| compound | space group | system | functional | remark | result |
|---|---|---|---|---|---|
| Rh6Zn5B | Immm | - | r²SCAN+SOC | - | DOS near E_F (about ±0.4 eV) 0.617 states/eV per atom |
| In3Au4Sb3Bi2 | Cm | - | PBEsol | - | DOS near E_F (about ±0.4 eV) 0.372 states/eV per atom |
| Sr2Ni3RuGe4 | C222 | - | HSE06 | - | formation energy -0.52 eV atom⁻¹ |
| MgHf2Ni2 | P4/mbm | (100) surface, 3.6 Å film | HSE06 | - | WF 3.53 eV |
| L12 Pu3Ga | - | (311) face, 8.0 Å film | r2SCAN | not the ground state | surface formation energy 1.27 J/m² |
| Sc3AgIn2 | P-3m1 | Cd substituting for Ag, 1 in 6 | PET-OMAD-S (machine-learned potential) | - | substitutional energy -0.13 eV |
| FrPbSb | C2/m | - | PBEsol | - | DOS near E_F (about ±0.4 eV) 0.221 states/eV per atom |
| Co3NiSi2 | Pmn21 | neutral Si monovacancy (next to 8 Co and 2 Ni), 24-atom cell | PBEsol | - | DOS near E_F (about ±0.4 eV) 1.024 states/eV per atom; spin polarization P close to the Fermi level -20.06 %; cell spin magnetic moment 6.139 Bohr magnetons; maximum spin magnetic moment on a single atom 0.817 Bohr magnetons |
| orthorhombic Cu2GeSe3 | - | Mn atom occupying a Cu lattice site, 1 in 10 | HISS | - | cell spin magnetic moment 4.547 Bohr magnetons; maximum spin magnetic moment on a single atom 4.529 Bohr magnetons |
| MgSnZn2O4 | Cm | (010) surface, 5.0 Å film | HSE06 | - | calculated band gap E_g 2.98 eV |
| FeIn2Se4 | I-42m | (101) surface, 10.3 Å film | HSE06 | doubtful: this k-mesh is coarse for a metal | E_vac − E_VBM 6.27 eV |
| Y5ScCu4 | P4/mmm | - | PBEsol | - | formation energy -0.16 eV atom⁻¹ |
| NpOSe | P4/nmm | (100) face, 7.6 Å film | SOGGA | doubtful | DOS near E_F (about ±0.2 eV) 2.038 states/eV per atom; spin polarization P close to the Fermi level 100 % |
| Pd2B | Pnnm | Al atom occupying a Pd lattice site, 1 in 16 | MS0 | doubtful: it includes the strain energy of another functional's geometry | substitutional energy 0.64 eV |
| MgCd2Zn3Se6 | Cm | Ga atom occupying a Cd lattice site (site 2 of 2), 1 in 6 | DD-r²SCANH | - | calculated largest eigenvalue gap in the neighborhood of the Fermi level 1.545 eV; maximum spin magnetic moment on a single atom 0.171 Bohr magnetons |
| Ta3MoN4 | P2/m | (110) surface, 12.5 Å film | HISS | - | WF 4.48 eV |
| NaLiTiTeO6 | R3 | - | MACE-MPA-0 (machine-learned potential) | - | volume per atom 12.7 Å³/atom |
| In5GaP5Sb | Pmm2 | Si substituting for P (site 3 of 5), 1 in 20 | LDA | doubtful | cell spin magnetic moment 0.000 Bohr magnetons; maximum spin magnetic moment on a single atom 0.000 Bohr magnetons |
| ScAuSn | P63mc | - | HSEsol | - | DOS near E_F (about ±0.2 eV) 0.156 states/eV per atom |
| Ru5Pt | P-6m2 | (11-20) face, 6.8 Å film | r2SCAN | - | nearest-neighbor distance averaged over all atoms 2.547 Å; film thickness measured between the outermost atomic centers 5.394 Å; separation of the closest pair of atoms 2.472 Å |
| B2 RuAl | Pm-3m | Re atom occupying a Ru lattice site, 1 in 16 | OFR2 | doubtful: it includes the strain energy of another functional's geometry | substitutional energy 1.24 eV |
| Pd3S | Cmcm | (100) face, 7.3 Å film | r2SCAN | - | nearest-neighbor distance averaged over all atoms 2.272 Å; film thickness measured between the outermost atomic centers 6.229 Å; separation of the closest pair of atoms 2.237 Å |
| V3SiC | Pnma | (001) face, 16.7 Å film | rev-vdW-DF2 | - | DOS near E_F (about ±0.2 eV) 0.751 states/eV per atom |
| TaWNi12Ga2 | I4/mmm | - | r2SCAN | - | volume per atom 11.4 Å³/atom |
| NiAuAgIn2 | P3m1 | - | PBEsol | - | volume per atom 18.6 Å³/atom |
| C3N2H4I | C2/m | isolated sheet, 2 layers | r²SCAN+D3(BJ) | doubtful | directional harmonic mean hole mass ⟨1/m_h*⟩⁻¹ 8.207 m₀ |
| Ta6NbMo | Cmmm | - | HSE06 | - | DOS near E_F (about ±0.4 eV) 1.010 states/eV per atom |
| PtGeSb | P21/c | - | r2SCAN | - | formation energy -0.46 eV atom⁻¹ |
| HgTl | - | thin (110)-oriented layer, about 11 Å thick, with Zn for the outermost Hg | HSE06 | - | calculated band gap E_g 0.00 eV |
| Sc2SnN | R-3m | - | SevenNet-l3i5 (machine-learned potential) | without LO-TO splitting | maximum zone-center phonon frequency (no LO-TO splitting) 410 cm-1 |
| MoP2 | Cmc21 | Al atom occupying a Mo lattice site, 1 in 12 | r2SCAN | - | DOS near E_F (about ±0.4 eV) 0.207 states/eV per atom |
| Hf3Co3Ga | Cmcm | neutral Hf-on-Ga antisite defect, 42-atom cell, from the pure elements | MACE-MPA-0 (machine-learned potential) | - | formation energy 0.98 eV |